Simulation summary

| crystal | symmetry | system | theory | remark | substitution energy [eV] |
|---|---|---|---|---|---|
| ZnGa2SSe3 | P1, #1 | Au_{Zn}, substitution level 1/5 | hybrid DFT (HSE06) | doubtful: it includes the strain energy of another functional's geometry | 2.80 |
| Ba4Sn3O10 | I4/mmm, #139 | Ta_{Sn} (site 2 of 2), substitution level 1/6 | DFT (r2SCAN) | - | -3.60 |
| NaLa2TaO6 | R3, #146 | F_{O} (site 1 of 2), substitution level 1/24 | hybrid DFT (HSE06) | - | 0.90 |
| TaW2MoP4 | P3m1 | Hf substituting for W (site 1 of 2), 1 in 8 | hybrid DFT (HSE06) | - | -1.82 |
| SrLa2HfO6 | R3 | P substituting for O (next to 1 Hf, 2 La and 1 Sr), 1 in 18 | DFT (r2SCAN) | - | 6.41 |
| epsilon-In2S3 | - | Ni_{In}, substitution level 1/12 | SevenNet-0 (machine-learned potential) | - | 1.57 |
| SnSi4 | C2/c | Bi substituting for Si (site 2 of 4), 1 in 24 | DFT (LDA) | doubtful: it includes the strain energy of another functional's geometry | 1.01 |
| YInO3 | P63cm | Sb substituting for In, 1 in 6 | DFT (PBEsol) | - | 1.62 |